Relaxed structures from a DFT study of Sn at the (21-31) twin boundary in hcp Ru

They can include metastable forms and reference structures, such as a clean host or a free molecule. Learned potentials proposed many of the starting structures, and made any amorphous part.

A periodic cell (Ru167Sn), relaxed in r2SCAN with the first 24 atoms held:
168
Lattice="8.6692 6.1701 0 -6.474 6.1701 0 0 0 24.8674" pbc="T T T"
Ru -2.416 6.273 0.571
Ru 2.632 6.273 0.571
Ru 7.68 6.273 0.571
Ru -1.919 2.56 0.914
Ru 3.129 2.56 0.914
Ru 1.702 8.73 0.914
Ru -0.534 4.715 1.592
Ru 4.514 4.715 1.592
Ru 3.087 10.885 1.592
Ru 0.551 2.303 1.689
Ru -0.875 8.473 1.689
Ru 4.173 8.473 1.689
Ru -2.361 2.955 23.524
Ru 2.687 2.955 23.524
Ru -3.431 5.287 23.465
Ru 1.617 5.287 23.465
Ru 6.665 5.287 23.465
Ru 1.261 9.125 23.524
Ru 0.234 3.251 24.295
Ru -1.192 9.421 24.295
Ru 3.856 9.421 24.295
Ru -5.105 6.892 24.648
Ru -0.057 6.892 24.648
Ru 4.99 6.892 24.648
Ru -3.016 4.411 2.397
Ru 2.032 4.411 2.397
Ru 0.606 10.581 2.398
Ru -4.116 6.792 2.507
Ru 0.933 6.791 2.507
Ru 5.981 6.792 2.508
Ru -0.158 0.36 3.257
Ru -1.585 6.531 3.255
Ru 3.463 6.53 3.256
Ru -1.243 2.756 3.473
Ru 3.806 2.757 3.474
Ru 2.379 8.927 3.473
Ru 1.279 2.461 4.155
Ru 0.187 4.866 4.248
Ru -0.147 8.633 4.156
Ru 4.901 8.632 4.155
Ru -4.859 4.866 4.251
Ru 5.237 4.867 4.254
Ru -2.337 4.577 4.982
Ru 2.712 4.577 4.986
Ru 1.286 10.748 4.987
Ru -3.402 6.973 5.129
Ru 1.647 6.974 5.131
Ru 6.694 6.972 5.131
Ru 0.547 0.513 5.848
Ru -0.879 6.682 5.842
Ru 4.169 6.684 5.851
Ru -0.529 2.934 6.012
Ru -1.954 9.103 6.014
Ru 3.093 9.105 6.013
Ru 2.003 2.621 6.724
Ru 0.576 8.796 6.723
Ru 5.623 8.792 6.724
Ru -4.129 5.041 6.87
Ru 0.92 5.039 6.866
Ru 5.971 5.04 6.872
Ru -1.604 4.757 7.618
Ru 3.449 4.756 7.617
Ru 2.019 10.931 7.619
Ru 7.436 7.149 7.748
Ru -2.661 7.152 7.748
Ru 2.391 7.152 7.746
Ru -0.144 6.849 8.452
Ru -5.192 6.855 8.462
Ru 4.911 6.854 8.466
Ru 0.194 3.097 8.582
Ru -1.233 9.269 8.594
Ru 3.821 9.277 8.584
Ru -2.303 2.806 9.267
Ru 2.737 2.808 9.277
Ru 1.33 8.984 9.279
Ru -3.441 5.188 9.517
Ru 1.629 5.175 9.485
Ru 6.658 5.186 9.528
Ru -0.915 4.918 10.203
Ru -0.534 1.12 10.342
Ru 4.126 4.905 10.255
Ru -1.972 7.297 10.326
Ru 3.116 7.291 10.336
Ru 2.696 11.076 10.256
Ru 0.625 7.081 10.915
Ru -4.488 7.079 11.009
Ru 5.639 7.069 11.03
Ru 0.927 3.252 11.074
Ru -0.498 9.393 11.09
Ru 4.564 9.393 11.074
Ru -1.647 2.935 11.854
Ru 3.373 2.92 11.87
Ru 1.972 9.095 11.855
Ru -2.912 5.407 12.199
Ru 7.307 5.449 12.207
Ru 2.298 5.464 12.155
Sn -0.487 6.028 12.995
Ru -5.487 6.066 12.998
Ru 4.635 6.079 13.009
Ru 0.585 3.48 13.382
Ru -0.927 9.784 13.353
Ru 4.108 9.765 13.357
Ru -0.905 1.438 14.037
Ru 2.721 7.615 14.036
Ru -1.968 3.836 14.122
Ru 3.085 3.901 14.122
Ru -2.381 7.686 14.085
Ru 1.647 10.03 14.124
Ru 5.206 7.928 14.85
Ru 1.578 1.73 14.875
Ru -3.779 5.535 14.939
Ru 0.169 7.97 14.903
Ru 1.301 5.509 15.003
Ru 6.307 5.542 14.966
Ru 3.788 5.821 15.718
Ru 2.356 11.974 15.704
Ru -1.288 5.805 15.757
Ru -0.186 3.418 15.938
Ru -1.62 9.597 15.927
Ru 3.438 9.583 15.924
Ru -2.707 3.709 16.606
Ru 2.344 3.708 16.611
Ru 0.913 9.86 16.608
Ru -3.059 7.482 16.723
Ru 2.02 7.474 16.717
Ru 7.055 7.473 16.706
Ru -0.509 7.76 17.442
Ru 4.534 7.767 17.446
Ru 0.905 1.596 17.452
Ru -4.499 5.37 17.584
Ru 0.554 5.363 17.593
Ru 5.603 5.372 17.589
Ru -1.973 5.664 18.299
Ru 3.076 5.661 18.308
Ru 1.649 11.83 18.303
Ru -0.895 3.24 18.47
Ru 4.155 3.24 18.472
Ru 2.726 9.412 18.47
Ru -3.426 3.552 19.18
Ru 1.623 3.55 19.181
Ru 0.198 9.723 19.183
Ru -3.769 7.303 19.331
Ru 1.28 7.304 19.332
Ru 6.328 7.303 19.328
Ru 0.178 1.418 20.081
Ru -1.247 7.589 20.08
Ru 3.802 7.588 20.077
Ru -5.24 5.197 20.203
Ru -0.193 5.196 20.207
Ru 4.857 5.196 20.207
Ru -2.708 5.49 20.924
Ru 2.341 5.491 20.922
Ru 7.39 5.49 20.92
Ru -1.621 3.076 21.042
Ru 3.429 3.074 21.041
Ru 2.003 9.244 21.04
Ru 0.879 3.369 21.726
Ru -0.547 9.54 21.725
Ru 4.501 9.542 21.723
Ru -4.46 7.161 21.978
Ru 0.588 7.161 21.977
Ru 5.636 7.162 21.974
Ru -0.502 1.277 22.703
Ru -1.928 7.446 22.705
Ru 3.12 7.446 22.706
Ru -0.889 5.06 22.803
Ru 4.159 5.061 22.803
Ru 2.733 11.231 22.802

A periodic cell (Ru167Sn), relaxed in r2SCAN with the first 24 atoms held:
168
Lattice="8.6692 6.1701 0 -6.474 6.1701 0 0 0 24.8674" pbc="T T T"
Ru -2.416 6.273 0.571
Ru 2.632 6.273 0.571
Ru 7.68 6.273 0.571
Ru -1.919 2.56 0.914
Ru 3.129 2.56 0.914
Ru 1.702 8.73 0.914
Ru -0.534 4.715 1.592
Ru 4.514 4.715 1.592
Ru 3.087 10.885 1.592
Ru 0.551 2.303 1.689
Ru -0.875 8.473 1.689
Ru 4.173 8.473 1.689
Ru -2.361 2.955 23.524
Ru 2.687 2.955 23.524
Ru -3.431 5.287 23.465
Ru 1.617 5.287 23.465
Ru 6.665 5.287 23.465
Ru 1.261 9.125 23.524
Ru 0.234 3.251 24.295
Ru -1.192 9.421 24.295
Ru 3.856 9.421 24.295
Ru -5.105 6.892 24.648
Ru -0.057 6.892 24.648
Ru 4.99 6.892 24.648
Ru -3.018 4.413 2.399
Ru 2.03 4.412 2.398
Ru 0.605 10.583 2.399
Ru -4.117 6.793 2.508
Ru 0.931 6.793 2.509
Ru 5.979 6.793 2.51
Ru -0.162 0.363 3.257
Ru -1.587 6.532 3.257
Ru 3.46 6.532 3.257
Ru -1.246 2.759 3.473
Ru 3.802 2.759 3.473
Ru 2.376 8.928 3.474
Ru 1.274 2.466 4.156
Ru -0.152 8.636 4.156
Ru 4.896 8.636 4.156
Ru -4.864 4.869 4.253
Ru 0.184 4.869 4.254
Ru 5.231 4.869 4.253
Ru -2.341 4.58 4.988
Ru 2.706 4.582 4.986
Ru 1.28 10.751 4.988
Ru -3.408 6.976 5.131
Ru 1.64 6.977 5.132
Ru 6.688 6.977 5.132
Ru -0.885 6.687 5.85
Ru 0.541 0.517 5.853
Ru 4.162 6.687 5.851
Ru -0.535 2.937 6.015
Ru -1.961 9.108 6.012
Ru 3.087 9.108 6.014
Ru 1.995 2.628 6.722
Ru 0.569 8.798 6.726
Ru 5.617 8.799 6.726
Ru -4.138 5.046 6.873
Ru 0.911 5.046 6.872
Ru 5.961 5.048 6.874
Ru -1.612 4.761 7.618
Ru 3.434 4.762 7.617
Ru 2.013 10.932 7.622
Ru -2.666 7.155 7.75
Ru 2.378 7.156 7.752
Ru 7.43 7.155 7.753
Ru -5.194 6.861 8.47
Ru -0.154 6.861 8.469
Ru 4.898 6.865 8.464
Ru 0.187 3.108 8.585
Ru -1.24 9.277 8.585
Ru 3.807 9.278 8.588
Ru -2.315 2.81 9.274
Ru 2.732 2.81 9.267
Ru 1.31 8.987 9.273
Ru -3.447 5.193 9.518
Ru 1.601 5.201 9.521
Ru 6.654 5.193 9.508
Ru -0.927 4.904 10.243
Ru 4.128 4.925 10.225
Ru -0.537 1.124 10.347
Ru -1.97 7.297 10.336
Ru 3.073 7.298 10.343
Ru 2.686 11.082 10.259
Ru -4.474 7.073 11.038
Ru 0.562 7.077 11.018
Ru 5.614 7.062 11.014
Ru 0.925 3.241 11.069
Ru -0.495 9.421 11.068
Ru 4.546 9.398 11.072
Ru 3.412 3.019 11.803
Ru -1.662 2.905 11.857
Ru 1.958 9.101 11.864
Ru -2.79 5.366 12.147
Ru 7.286 5.449 12.227
Ru 2.23 5.485 12.198
Ru -0.361 5.901 12.991
Ru -5.482 6.062 13.002
Ru 4.604 6.073 13
Ru 0.55 3.524 13.356
Ru 4.139 9.746 13.354
Ru -0.87 9.825 13.355
Sn -2.392 7.523 13.835
Ru -0.897 1.445 14.036
Ru 2.742 7.62 14.036
Ru -1.954 3.856 14.12
Ru 3.051 3.903 14.117
Ru 1.667 10.04 14.128
Ru 1.555 1.757 14.9
Ru 0.213 7.9 14.851
Ru 5.221 7.92 14.853
Ru -3.814 5.489 14.974
Ru 1.27 5.534 14.972
Ru 6.321 5.545 14.962
Ru -1.214 5.782 15.711
Ru 3.79 5.808 15.71
Ru 2.352 11.977 15.713
Ru -0.177 3.402 15.935
Ru -1.605 9.597 15.932
Ru 3.451 9.59 15.928
Ru -2.688 3.697 16.605
Ru 2.354 3.696 16.605
Ru 0.929 9.862 16.601
Ru 2.018 7.468 16.701
Ru 7.063 7.469 16.71
Ru -3.032 7.477 16.773
Ru -0.504 7.762 17.434
Ru 4.542 7.758 17.443
Ru 0.913 1.591 17.461
Ru -4.482 5.365 17.581
Ru 0.567 5.357 17.591
Ru 5.604 5.351 17.57
Ru -1.96 5.647 18.311
Ru 3.076 5.665 18.302
Ru 1.654 11.822 18.306
Ru -0.891 3.236 18.473
Ru 4.165 3.237 18.471
Ru 2.73 9.402 18.467
Ru -3.42 3.545 19.177
Ru 1.629 3.547 19.183
Ru 0.202 9.718 19.178
Ru -3.755 7.295 19.318
Ru 1.283 7.304 19.325
Ru 6.332 7.298 19.328
Ru 0.186 1.413 20.079
Ru -1.239 7.583 20.077
Ru 3.805 7.585 20.075
Ru -5.236 5.191 20.208
Ru -0.185 5.193 20.207
Ru 4.863 5.196 20.205
Ru -2.703 5.489 20.922
Ru 2.347 5.488 20.92
Ru 7.392 5.488 20.921
Ru -1.616 3.07 21.041
Ru 3.432 3.069 21.042
Ru 2.006 9.241 21.038
Ru 0.883 3.367 21.724
Ru -0.544 9.539 21.724
Ru 4.503 9.537 21.725
Ru -4.457 7.158 21.978
Ru 0.591 7.159 21.973
Ru 5.639 7.159 21.973
Ru -0.5 1.275 22.707
Ru -1.925 7.443 22.705
Ru 3.122 7.445 22.704
Ru -0.889 5.058 22.803
Ru 4.159 5.059 22.801
Ru 2.734 11.229 22.802

A periodic cell (Ru167Sn), relaxed in r2SCAN with the first 24 atoms held:
168
Lattice="8.6692 6.1701 0 -6.474 6.1701 0 0 0 24.8674" pbc="T T T"
Ru -2.416 6.273 0.571
Ru 2.632 6.273 0.571
Ru 7.68 6.273 0.571
Ru -1.919 2.56 0.914
Ru 3.129 2.56 0.914
Ru 1.702 8.73 0.914
Ru -0.534 4.715 1.592
Ru 4.514 4.715 1.592
Ru 3.087 10.885 1.592
Ru 0.551 2.303 1.689
Ru -0.875 8.473 1.689
Ru 4.173 8.473 1.689
Ru -2.361 2.955 23.524
Ru 2.687 2.955 23.524
Ru -3.431 5.287 23.465
Ru 1.617 5.287 23.465
Ru 6.665 5.287 23.465
Ru 1.261 9.125 23.524
Ru 0.234 3.251 24.295
Ru -1.192 9.421 24.295
Ru 3.856 9.421 24.295
Ru -5.105 6.892 24.648
Ru -0.057 6.892 24.648
Ru 4.99 6.892 24.648
Ru -3.018 4.41 2.398
Ru 2.03 4.41 2.397
Ru 0.603 10.581 2.397
Ru -4.118 6.791 2.508
Ru 0.93 6.791 2.51
Ru 5.978 6.791 2.508
Ru -0.163 0.36 3.256
Ru -1.59 6.53 3.254
Ru 3.459 6.53 3.254
Ru -1.247 2.755 3.475
Ru 3.8 2.754 3.471
Ru 2.375 8.925 3.473
Ru 1.272 2.462 4.154
Ru 0.179 4.863 4.246
Ru -0.153 8.631 4.154
Ru 4.895 8.631 4.155
Ru -4.866 4.864 4.252
Ru 5.229 4.865 4.25
Ru -2.344 4.575 4.988
Ru 2.702 4.575 4.983
Ru 1.279 10.746 4.985
Ru -3.411 6.971 5.127
Ru 1.637 6.971 5.127
Ru 6.686 6.973 5.132
Ru 0.538 0.51 5.85
Ru -0.887 6.678 5.847
Ru 4.159 6.681 5.848
Ru -0.538 2.933 6.013
Ru -1.964 9.101 6.009
Ru 3.088 9.103 6.01
Ru 1.991 2.621 6.724
Ru 0.569 8.789 6.722
Ru 5.614 8.794 6.726
Ru -4.139 5.038 6.872
Ru 0.911 5.044 6.885
Ru 5.959 5.039 6.87
Ru 3.438 4.748 7.607
Ru -1.617 4.752 7.622
Ru 2.013 10.922 7.619
Ru -2.677 7.147 7.742
Ru 7.427 7.147 7.749
Ru 2.378 7.144 7.757
Ru -5.203 6.848 8.468
Ru -0.172 6.865 8.453
Ru 4.905 6.851 8.456
Ru 0.181 3.093 8.592
Ru -1.244 9.261 8.574
Ru 3.797 9.256 8.594
Ru -2.318 2.801 9.279
Ru 2.727 2.806 9.272
Ru 1.296 8.982 9.271
Ru 1.574 5.184 9.446
Ru -3.451 5.178 9.521
Ru 6.657 5.195 9.504
Ru -0.932 4.889 10.24
Ru 4.14 4.892 10.192
Ru 2.684 11.069 10.25
Ru -1.998 7.267 10.312
Ru 3.09 7.328 10.315
Ru -0.542 1.123 10.356
Ru -4.485 7.054 11.02
Ru 0.491 7.083 11.031
Ru 5.622 7.056 11.009
Ru 0.93 3.216 11.098
Ru -0.509 9.431 11.069
Ru 4.543 9.402 11.091
Ru 3.441 2.872 11.834
Ru -1.679 2.927 11.861
Ru 1.933 9.107 11.871
Ru -2.801 5.464 12.216
Sn 2.252 5.517 12.249
Ru 7.297 5.456 12.208
Ru -5.479 6.065 13.013
Ru -0.457 6.12 13.003
Ru 4.73 6.058 13.073
Ru 0.48 3.551 13.361
Ru -0.883 9.736 13.359
Ru 4.134 9.779 13.352
Ru -0.888 1.462 14.044
Ru -1.968 3.875 14.129
Ru 3.138 3.851 14.135
Ru -2.301 7.614 14.056
Ru 2.754 7.691 14.119
Ru 1.67 10.058 14.137
Ru 1.602 1.761 14.842
Ru 0.175 7.93 14.882
Ru 5.238 7.928 14.867
Ru -3.776 5.548 14.959
Ru 1.252 5.538 14.989
Ru 6.338 5.542 14.993
Ru -1.27 5.811 15.723
Ru 3.786 5.816 15.713
Ru 2.37 11.985 15.716
Ru -0.173 3.424 15.933
Ru -1.587 9.583 15.942
Ru 3.455 9.582 15.928
Ru -2.694 3.71 16.611
Ru 2.36 3.714 16.602
Ru 0.927 9.883 16.61
Ru -3.031 7.478 16.71
Ru 2.021 7.474 16.725
Ru 7.07 7.476 16.716
Ru 0.924 1.6 17.442
Ru 4.546 7.765 17.448
Ru -0.503 7.764 17.455
Ru -4.485 5.374 17.589
Ru 0.567 5.368 17.581
Ru 5.609 5.37 17.588
Ru -1.961 5.662 18.305
Ru 3.086 5.66 18.31
Ru 1.661 11.833 18.306
Ru -0.886 3.242 18.47
Ru 4.163 3.242 18.472
Ru 2.74 9.416 18.472
Ru -3.415 3.554 19.181
Ru 1.631 3.553 19.179
Ru 0.206 9.722 19.182
Ru -3.76 7.307 19.329
Ru 1.287 7.305 19.335
Ru 6.336 7.306 19.332
Ru 0.188 1.418 20.078
Ru -1.24 7.589 20.079
Ru 3.808 7.589 20.079
Ru -5.232 5.197 20.206
Ru -0.185 5.197 20.207
Ru 4.862 5.197 20.208
Ru -2.701 5.492 20.923
Ru 2.347 5.49 20.922
Ru 7.396 5.492 20.922
Ru -1.613 3.075 21.04
Ru 3.433 3.074 21.041
Ru 2.008 9.244 21.041
Ru 0.883 3.371 21.724
Ru -0.544 9.541 21.726
Ru 4.505 9.542 21.724
Ru -4.455 7.161 21.975
Ru 0.592 7.16 21.975
Ru 5.64 7.161 21.975
Ru -0.499 1.277 22.703
Ru -1.925 7.445 22.707
Ru 3.123 7.446 22.706
Ru -0.887 5.06 22.804
Ru 4.161 5.061 22.804
Ru 2.735 11.231 22.804

A periodic cell (Ru167Sn), relaxed in r2SCAN with the first 24 atoms held:
168
Lattice="8.6692 6.1701 0 -6.474 6.1701 0 0 0 24.8674" pbc="T T T"
Ru -2.416 6.273 0.571
Ru 2.632 6.273 0.571
Ru 7.68 6.273 0.571
Ru -1.919 2.56 0.914
Ru 3.129 2.56 0.914
Ru 1.702 8.73 0.914
Ru -0.534 4.715 1.592
Ru 4.514 4.715 1.592
Ru 3.087 10.885 1.592
Ru 0.551 2.303 1.689
Ru -0.875 8.473 1.689
Ru 4.173 8.473 1.689
Ru -2.361 2.955 23.524
Ru 2.687 2.955 23.524
Ru -3.431 5.287 23.465
Ru 1.617 5.287 23.465
Ru 6.665 5.287 23.465
Ru 1.261 9.125 23.524
Ru 0.234 3.251 24.295
Ru -1.192 9.421 24.295
Ru 3.856 9.421 24.295
Ru -5.105 6.892 24.648
Ru -0.057 6.892 24.648
Ru 4.99 6.892 24.648
Ru -3.021 4.41 2.396
Ru 2.029 4.41 2.398
Ru 0.601 10.58 2.397
Ru -4.121 6.789 2.506
Ru 0.927 6.789 2.508
Ru 5.975 6.789 2.508
Ru -0.166 0.358 3.255
Ru -1.593 6.528 3.255
Ru 3.455 6.529 3.256
Ru -1.252 2.753 3.471
Ru 3.796 2.753 3.473
Ru 2.37 8.922 3.473
Ru 1.267 2.458 4.151
Ru -4.872 4.861 4.248
Ru -0.16 8.63 4.157
Ru 4.888 8.626 4.156
Ru 0.178 4.862 4.252
Ru 5.225 4.863 4.252
Ru -2.349 4.574 4.984
Ru 2.699 4.573 4.985
Ru 1.271 10.744 4.984
Ru -3.416 6.97 5.128
Ru 1.633 6.969 5.131
Ru 6.678 6.968 5.129
Ru 0.53 0.505 5.846
Ru -0.894 6.677 5.848
Ru 4.154 6.679 5.85
Ru -0.546 2.927 6.014
Ru -1.971 9.096 6.016
Ru 3.074 9.097 6.013
Ru 1.986 2.614 6.732
Ru 0.556 8.788 6.73
Ru 5.604 8.785 6.725
Ru -4.15 5.031 6.869
Ru 0.901 5.033 6.871
Ru 5.946 5.033 6.873
Ru 3.419 4.745 7.627
Ru -1.625 4.75 7.615
Ru 1.991 10.914 7.617
Ru -2.675 7.144 7.739
Ru 7.411 7.14 7.744
Ru 2.359 7.148 7.753
Ru -5.216 6.849 8.455
Ru -0.15 6.842 8.457
Ru 4.88 6.841 8.476
Ru 0.16 3.1 8.571
Ru -1.257 9.257 8.594
Ru 3.792 9.26 8.579
Ru 2.691 2.8 9.234
Ru -2.333 2.798 9.267
Ru 1.296 8.969 9.273
Ru -3.462 5.172 9.505
Ru 1.581 5.179 9.537
Ru 6.638 5.182 9.518
Ru -0.96 4.887 10.247
Ru 4.104 4.938 10.21
Ru 2.674 11.078 10.229
Ru -0.577 1.119 10.342
Ru -1.959 7.242 10.294
Ru 3.051 7.294 10.346
Ru -4.554 6.97 10.995
Ru 5.593 7.049 11.03
Ru 0.538 7.075 11.042
Ru 0.83 3.226 11.077
Ru -0.482 9.417 11.091
Ru 4.531 9.394 11.068
Ru -1.718 2.909 11.882
Sn 3.385 2.877 11.878
Ru 1.984 9.1 11.865
Ru -2.811 5.431 12.213
Ru 2.224 5.534 12.25
Ru 7.317 5.485 12.221
Ru -5.463 6.062 13.037
Ru -0.443 6.058 13.026
Ru 4.625 6.058 13.029
Ru 0.531 3.614 13.343
Ru -0.818 9.777 13.369
Ru 4.139 9.776 13.361
Ru -0.87 1.464 14.044
Ru 2.755 7.635 14.041
Ru -1.945 3.883 14.132
Ru -2.28 7.597 14.127
Ru 1.679 10.061 14.133
Ru 3.112 3.91 14.173
Ru 5.235 7.933 14.846
Ru 1.611 1.768 14.859
Ru 0.204 7.927 14.862
Ru -3.764 5.553 14.967
Ru 1.279 5.554 14.952
Ru 6.342 5.565 14.966
Ru -1.242 5.809 15.726
Ru 3.812 5.821 15.726
Ru 2.381 11.991 15.718
Ru -0.158 3.425 15.925
Ru -1.579 9.585 15.928
Ru 3.462 9.589 15.93
Ru -2.681 3.715 16.604
Ru 2.367 3.726 16.611
Ru 0.941 9.886 16.608
Ru -3.018 7.477 16.716
Ru 2.03 7.482 16.708
Ru 7.078 7.485 16.706
Ru 0.934 1.605 17.442
Ru -0.493 7.773 17.447
Ru 4.555 7.77 17.444
Ru -4.475 5.373 17.59
Ru 0.572 5.375 17.596
Ru 5.62 5.378 17.593
Ru -1.955 5.664 18.31
Ru 3.095 5.668 18.309
Ru 1.668 11.836 18.304
Ru -0.877 3.244 18.47
Ru 4.17 3.245 18.472
Ru 2.745 9.414 18.469
Ru -3.41 3.556 19.181
Ru 1.639 3.556 19.183
Ru 0.212 9.727 19.179
Ru -3.755 7.308 19.332
Ru 1.294 7.309 19.33
Ru 6.343 7.309 19.328
Ru 0.192 1.422 20.078
Ru -1.235 7.591 20.077
Ru 3.814 7.592 20.077
Ru -5.228 5.2 20.205
Ru -0.179 5.199 20.205
Ru 4.868 5.199 20.206
Ru -2.697 5.493 20.923
Ru 2.352 5.494 20.922
Ru 7.399 5.494 20.921
Ru -1.609 3.076 21.041
Ru 3.439 3.076 21.042
Ru 2.012 9.246 21.041
Ru 0.886 3.373 21.726
Ru -0.54 9.543 21.725
Ru 4.508 9.543 21.724
Ru -4.453 7.162 21.976
Ru 0.594 7.162 21.974
Ru 5.643 7.162 21.975
Ru -0.497 1.277 22.705
Ru -1.922 7.447 22.706
Ru 3.125 7.447 22.704
Ru -0.886 5.062 22.805
Ru 4.162 5.061 22.803
Ru 2.735 11.231 22.804

A periodic cell (Ru167Sn), relaxed in r2SCAN with the first 24 atoms held:
168
Lattice="8.6692 6.1701 0 -6.474 6.1701 0 0 0 24.8674" pbc="T T T"
Ru -2.416 6.273 0.571
Ru 2.632 6.273 0.571
Ru 7.68 6.273 0.571
Ru -1.919 2.56 0.914
Ru 3.129 2.56 0.914
Ru 1.702 8.73 0.914
Ru -0.534 4.715 1.592
Ru 4.514 4.715 1.592
Ru 3.087 10.885 1.592
Ru 0.551 2.303 1.689
Ru -0.875 8.473 1.689
Ru 4.173 8.473 1.689
Ru -2.361 2.955 23.524
Ru 2.687 2.955 23.524
Ru -3.431 5.287 23.465
Ru 1.617 5.287 23.465
Ru 6.665 5.287 23.465
Ru 1.261 9.125 23.524
Ru 0.234 3.251 24.295
Ru -1.192 9.421 24.295
Ru 3.856 9.421 24.295
Ru -5.105 6.892 24.648
Ru -0.057 6.892 24.648
Ru 4.99 6.892 24.648
Ru -3.015 4.41 2.401
Ru 2.034 4.41 2.401
Ru 0.607 10.581 2.4
Ru -4.113 6.792 2.51
Ru 0.935 6.791 2.51
Ru 5.983 6.792 2.511
Ru -0.156 0.359 3.259
Ru -1.582 6.529 3.26
Ru 3.466 6.529 3.259
Ru -1.239 2.755 3.477
Ru 3.808 2.755 3.476
Ru 2.382 8.925 3.475
Ru 1.282 2.461 4.159
Ru -0.144 8.63 4.157
Ru 4.903 8.631 4.158
Ru -4.856 4.865 4.255
Ru 0.191 4.865 4.255
Ru 5.239 4.865 4.255
Ru -2.332 4.575 4.991
Ru 2.715 4.574 4.991
Ru 1.29 10.745 4.99
Ru -3.398 6.971 5.134
Ru 1.65 6.97 5.133
Ru 6.699 6.971 5.136
Ru 0.553 0.511 5.855
Ru -0.875 6.68 5.852
Ru 4.174 6.681 5.853
Ru -0.524 2.931 6.019
Ru -1.95 9.101 6.017
Ru 3.098 9.101 6.017
Ru 2.006 2.618 6.731
Ru 0.581 8.788 6.727
Ru 5.63 8.789 6.729
Ru -4.123 5.039 6.878
Ru 0.925 5.037 6.877
Ru 5.972 5.038 6.875
Ru -1.596 4.753 7.628
Ru 3.452 4.753 7.625
Ru 2.024 10.925 7.622
Ru -2.652 7.144 7.754
Ru 2.398 7.146 7.752
Ru 7.446 7.147 7.757
Ru -0.133 6.849 8.468
Ru -5.182 6.853 8.477
Ru 4.915 6.852 8.469
Ru 0.206 3.098 8.603
Ru -1.22 9.267 8.592
Ru 3.825 9.272 8.592
Ru -2.292 2.801 9.276
Ru 2.761 2.798 9.273
Ru 1.328 8.977 9.271
Ru -3.423 5.182 9.525
Ru 1.621 5.172 9.526
Ru 6.664 5.181 9.52
Ru -0.909 4.894 10.257
Ru 4.132 4.903 10.253
Ru -1.944 7.281 10.345
Ru 3.103 7.286 10.338
Ru 2.703 11.063 10.256
Ru -0.524 1.114 10.367
Ru -4.445 7.059 11.022
Ru 0.598 7.066 11.004
Ru 5.635 7.06 11.025
Ru 0.964 3.209 11.094
Ru -0.474 9.392 11.083
Ru 4.567 9.397 11.082
Ru -1.663 2.943 11.843
Ru 3.425 2.933 11.84
Ru 1.981 9.081 11.846
Ru 7.265 5.419 12.186
Ru -2.781 5.455 12.211
Ru 2.265 5.463 12.186
Ru -5.534 5.946 12.897
Ru -0.442 6.136 12.971
Ru 4.614 6.065 13.006
Ru 0.402 3.785 13.305
Ru 4.104 9.745 13.344
Ru -0.946 9.782 13.354
Ru -1.046 1.431 13.957
Ru -2.26 7.619 14.028
Ru 2.713 7.619 14.028
Ru -2.013 3.851 14.124
Ru 3.058 3.907 14.103
Ru 1.628 10.023 14.112
Sn 1.564 1.751 14.667
Ru -3.765 5.49 14.949
Ru 0.172 7.942 14.852
Ru 5.171 7.919 14.86
Ru 6.298 5.543 14.962
Ru 1.255 5.57 14.975
Ru -1.292 5.819 15.696
Ru 3.773 5.814 15.71
Ru 2.313 11.962 15.705
Ru -0.228 3.443 15.902
Ru -1.627 9.583 15.917
Ru 3.433 9.586 15.923
Ru -2.722 3.702 16.618
Ru 2.342 3.752 16.623
Ru 0.913 9.892 16.596
Ru -3.015 7.468 16.724
Ru 1.993 7.486 16.708
Ru 7.052 7.476 16.701
Ru -0.514 7.769 17.441
Ru 4.527 7.77 17.442
Ru 0.885 1.595 17.48
Ru -4.511 5.375 17.573
Ru 0.535 5.375 17.577
Ru 5.592 5.37 17.582
Ru 3.065 5.649 18.296
Ru -1.977 5.656 18.305
Ru 1.643 11.836 18.294
Ru 4.155 3.239 18.463
Ru -0.909 3.253 18.465
Ru 2.72 9.416 18.467
Ru -3.434 3.557 19.172
Ru 1.618 3.551 19.17
Ru 0.19 9.723 19.176
Ru -3.768 7.305 19.329
Ru 1.279 7.306 19.325
Ru 6.321 7.307 19.322
Ru 0.18 1.425 20.056
Ru -1.25 7.592 20.073
Ru 3.797 7.591 20.078
Ru -5.242 5.2 20.201
Ru -0.195 5.199 20.204
Ru 4.852 5.201 20.201
Ru -2.709 5.491 20.92
Ru 2.34 5.494 20.922
Ru 7.384 5.494 20.921
Ru -1.622 3.076 21.037
Ru 3.425 3.077 21.037
Ru 1.998 9.246 21.037
Ru 0.876 3.371 21.727
Ru -0.549 9.543 21.721
Ru 4.497 9.543 21.724
Ru -4.463 7.162 21.974
Ru 0.587 7.163 21.974
Ru 5.634 7.162 21.972
Ru -0.503 1.276 22.703
Ru -1.93 7.446 22.701
Ru 3.119 7.445 22.699
Ru -0.889 5.061 22.802
Ru 4.158 5.061 22.802
Ru 2.732 11.232 22.8
